First-principles data

CsRbGeBrI5 (#44) was studied in GGA-PBEsol, where its density equals 4.792 g/cm³, its mean distance to the nearest neighbour equals 2.961 Å, its lattice constant a equals 7.812 Å, its lattice constant b equals 7.865 Å, its lattice constant c equals 11.34 Å and its mean distance from the Ge site to its 6 nearest neighbours equals 2.716 Å.
Within GGA-PBEsol, Al2PBi (R3m) is found to have a density of 4.748 g/cm³, a mean distance to the nearest neighbour of 2.471 Å, a lattice constant a of 4.160 Å, a lattice constant c of 20.58 Å and a mean distance from the P site to its 4 nearest neighbours of 2.459 Å.
When unstrained NaBr (Fm-3m) is measured, the density is 3.2 g/cm³ (single crystal, 293 K). rock-salt sodium bromide (#225) (+1.5% equibiaxial strain in (001)) was studied in GGA-PBEsol, where its density equals 3.194 g/cm³, its mean distance to the nearest neighbour equals 2.949 Å, its shortest distance from Na to its first shell of neighbours equals 2.949 Å, its longest distance from Na to its first shell of neighbours equals 3.012 Å and its strain normal to the (001) plane equals -0.610 %.
Measurements on SiC (4-layer polytype, P63mc) find a density of 3.21 g/cm³ (ceramic, sintered, mixed 4H/6H, powder with 0.6 wt% O). silicon carbide (#156) was studied in r²SCAN, where its density equals 3.129 g/cm³, its mean distance to the nearest neighbour equals 1.826 Å, its lattice constant a equals 3.073 Å, its lattice constant c equals 10.41 Å and its mean distance from the C site to its 4 nearest neighbours equals 1.859 Å.
Within GGA-PBEsol, Sr2BiNbO6 (#123) is found to have a density of 6.219 g/cm³, a mean distance to the nearest neighbour of 2.206 Å, a lattice constant a of 5.983 Å, a lattice constant c of 4.275 Å and a mean distance from the Bi site to its 6 nearest neighbours of 2.244 Å.
GaAl3O6 (R-3) was studied in GGA-PBE, where its density equals 4.533 g/cm³, its mean distance to the nearest neighbour equals 1.881 Å, its lattice constant a equals 4.863 Å, its lattice constant c equals 26.47 Å and its mean distance from the Ga site to its 6 nearest neighbours equals 2.008 Å.
Within GGA-PBE, PtTi3GeSi3 (#6) is found to have a density of 6.395 g/cm³, a mean distance to the nearest neighbour of 2.554 Å, a lattice constant a of 5.877 Å, a lattice constant b of 3.238 Å, a lattice constant c of 6.763 Å and a β of the conventional cell of 90.26 °.
Within r2SCAN+rVV10, WZrSe4 (#156) is found to have a density of 7.051 g/cm³, a mean distance to the nearest neighbour of 2.615 Å, a lattice constant a of 3.580 Å, a lattice constant c of 12.54 Å and a mean distance from the Zr site to its 6 nearest neighbours of 2.653 Å.
ordered In0.8Al0.2N (#160) was studied in GGA-PBE, where its density equals 6.170 g/cm³, its mean distance to the nearest neighbour equals 2.093 Å, its lattice constant a equals 3.477 Å, its lattice constant c equals 42.89 Å and its mean distance from the N site to its 4 nearest neighbours equals 2.136 Å.
PbSiPSb (#160) was studied in rev-vdW-DF2, where its density equals 5.025 g/cm³, its mean distance to the nearest neighbour equals 2.451 Å, its lattice constant a equals 4.071 Å, its lattice constant c equals 26.80 Å and its mean distance from the P site to its first shell of neighbours equals 2.222 Å.
Experimentally, MgSiN2 (Pna21) has a density of 3140 kg/m³ (ceramic, 300 K). Within GGA-PBEsol, chalcopyrite magnesium silicon nitride is found to have a density of 3.145 g/cm³, a mean distance to the nearest neighbour of 1.840 Å, a lattice constant a of 4.608 Å, a lattice constant c of 7.995 Å and a mean distance from the N site to its 4 nearest neighbours of 1.925 Å.
Within GGA-PBEsol, Cs2TlGaCl6 (Fm-3m) is found to have a density of 4.099 g/cm³, a mean distance to the nearest neighbour of 2.720 Å, a lattice constant a of 10.68 Å and a mean distance from the Tl site to its 6 nearest neighbours of 2.962 Å.
BaW6O18 (#183) (+3% equibiaxial strain in (0001)) was studied in GGA-PBEsol, where its density equals 6.610 g/cm³, its mean distance to the nearest neighbour equals 1.964 Å, its shortest distance from O to its first shell of neighbours equals 1.884 Å, its longest distance from O to its first shell of neighbours equals 1.975 Å and its strain normal to the (0001) plane equals -0.314 %.
Ta3Te2 (#39) was studied in GGA-PBE, where its density equals 9.828 g/cm³, its mean distance to the nearest neighbour equals 2.769 Å, its lattice constant a equals 7.845 Å, its lattice constant b equals 23.46 Å, its lattice constant c equals 5.860 Å and its mean distance from the Te site to its first shell of neighbours equals 2.832 Å.
CuAu-type In0.5Ga0.5As was studied in GGA-PBEsol, where its density equals 5.469 g/cm³, its mean distance to the nearest neighbour equals 2.513 Å, its lattice constant a equals 4.150 Å, its lattice constant c equals 5.895 Å and its mean distance from the As site to its 4 nearest neighbours equals 2.547 Å.
TaNb2PO10 (#81) was studied in GGA-PBEsol, where its density equals 5.249 g/cm³, its mean distance to the nearest neighbour equals 1.721 Å, its lattice constant a equals 6.599 Å, its lattice constant c equals 4.052 Å and its mean distance from the P site to its 4 nearest neighbours equals 1.564 Å.
Experiment gives Sr (P63/mmc) a density of 2.55 g/cm³ (hcp, 521 K, X-ray) and a = 4.28, c = 7.05 Å (β, hP2, above 213 °C). hexagonal close-packed strontium was studied in GGA-PBEsol, where its density equals 2.780 g/cm³, its mean distance to the nearest neighbour equals 4.191 Å, its lattice constant a equals 4.191 Å, its lattice constant c equals 6.884 Å and its mean distance from the Sr site to its 12 nearest neighbours equals 4.199 Å.
Experiment gives Bi2O3 (bismite, P21/c) a density of 9 g/cm³. bismuth oxide (#167) was studied in r²SCAN, where its density equals 9.579 g/cm³, its mean distance to the nearest neighbour equals 2.254 Å, its lattice constant a equals 6.362 Å, its lattice constant c equals 13.83 Å and its mean distance from the Bi site to its 3 nearest neighbours equals 2.254 Å.
As measured, RuTi (Pm-3m) has a = 3.06 Å (CsCl type). B2 RuTi (Pm-3m) was studied in GGA-PBEsol, where its density equals 8.764 g/cm³, its mean distance to the nearest neighbour equals 2.637 Å, its lattice constant a equals 3.045 Å and its mean distance from the Ti site to its 8 nearest neighbours equals 2.637 Å.
Within GGA-PBEsol, Cd2NiH4 (#65) is found to have a density of 6.903 g/cm³, a mean distance to the nearest neighbour of 1.737 Å, a lattice constant a of 5.899 Å, a lattice constant b of 6.872 Å, a lattice constant c of 6.826 Å and a mean distance from the Cd site to its 8 nearest neighbours of 2.365 Å.
Within GGA-PBE, NiCoIrAl3 (P4mm) is found to have a density of 8.593 g/cm³, a mean distance to the nearest neighbour of 2.517 Å, a lattice constant a of 2.946 Å, a lattice constant c of 8.700 Å and a mean distance from the Ir site to its 14 nearest neighbours of 2.750 Å.
Within GGA-PBEsol, ordered Ba0.5Sr0.5HfO3 (#123) is found to have a density of 7.925 g/cm³, a lattice constant a of 4.141 Å and a lattice constant c of 8.282 Å.
Co3Bi2S2 (C2/m) was studied in GGA-PBE, where its density equals 8.480 g/cm³, its mean distance to the nearest neighbour equals 2.312 Å, its lattice constant a equals 10.85 Å, its lattice constant b equals 8.014 Å, its lattice constant c equals 7.952 Å and its β of the conventional cell equals 131.7 °.
WSSe (#187) was studied in PBE+D3(BJ), where its density equals 8.793 g/cm³, its mean distance to the nearest neighbour equals 2.472 Å, its lattice constant a equals 3.213 Å, its lattice constant c equals 12.46 Å and its mean distance from the W site to its 6 nearest neighbours equals 2.472 Å.
KNbS3 (#160) was studied in r²SCAN, where its density equals 3.175 g/cm³, its mean distance to the nearest neighbour equals 2.498 Å, its lattice constant a equals 6.897 Å, its lattice constant c equals 8.691 Å and its mean distance from the S site to its first shell of neighbours equals 2.265 Å.
CoPt2NiSi4 (#6) was studied in r²SCAN, where its density equals 9.626 g/cm³, its mean distance to the nearest neighbour equals 2.319 Å, its lattice constant a equals 5.275 Å, its lattice constant b equals 3.459 Å, its lattice constant c equals 5.864 Å and its β of the conventional cell equals 90.52 °.
CoFe3 (#123) was studied in GGA-PBE, where its density equals 8.146 g/cm³, its mean distance to the nearest neighbour equals 2.466 Å, its lattice constant a equals 4.032 Å, its lattice constant c equals 2.840 Å and its mean distance from the Co site to its 8 nearest neighbours equals 2.466 Å.
Within GGA-PBE, LaLuNb2O8 (#5) is found to have a density of 6.642 g/cm³, a mean distance to the nearest neighbour of 1.966 Å, a lattice constant a of 7.240 Å, a lattice constant b of 11.26 Å, a lattice constant c of 5.179 Å and a β of the conventional cell of 132.0 °.
When ZrO2 (baddeleyite, P21/c) is measured, the density is 5.7 g/cm³ (specific gravity). Within GGA-PBE, zirconia (#60) is found to have a density of 5.356 g/cm³, a mean distance to the nearest neighbour of 2.056 Å, a lattice constant a of 4.994 Å, a lattice constant b of 5.801 Å, a lattice constant c of 5.275 Å and a mean distance from the Zr site to its 6 nearest neighbours of 2.125 Å.
Within GGA-PBEsol, Zr4Al2CN (P-31m) is found to have a density of 5.586 g/cm³, a mean distance to the nearest neighbour of 2.441 Å, a lattice constant a of 5.644 Å and a lattice constant c of 14.38 Å.
ZrTa2N3 (#164) was studied in GGA-PBEsol, where its density equals 12.62 g/cm³, its mean distance to the nearest neighbour equals 2.196 Å, its lattice constant a equals 3.131 Å, its lattice constant c equals 7.669 Å and its mean distance from the Ta site to its 6 nearest neighbours equals 2.186 Å.
Within GGA-PBEsol, Ga2AlAs3 (#156) is found to have a density of 4.752 g/cm³, a mean distance to the nearest neighbour of 2.452 Å, a lattice constant a of 3.998 Å, a lattice constant c of 19.75 Å and a mean distance from the As site to its 4 nearest neighbours of 2.455 Å.